Calculated properties

SnGeSeTe (Pm, No. 6) / r2SCAN+rVV10 / volume: 28 Å³/atom
NbTaO₅ (Pmn2₁, No. 31), ε_[001] = +3%, uniaxial / GGA-PBE / volume: 14 Å³/atom